First-principles data

Calculations on Y2MnCo3 [R-3m] with r2SCAN meta-GGA yield an E$_f$ of -0.09 eV/atom.

With r2SCAN meta-GGA, we obtain for cubic Pd$_6$ThO$_8$ [Fm$\bar{3}$m] an E$_f$ of -1.27 eV/atom.

Calculations on tetragonal GaBP$_2$ [P$\bar{4}$m2] with r2SCAN meta-GGA yield an E$_f$ of -0.27 eV/atom.

With r2SCAN meta-GGA, we obtain for BeAl2O4 [Pnma] an E$_f$ of -3.23 eV/atom. In experiments on it, the formation enthalpy is -2301.2 kJ/mol (orthorhombic, 298 K).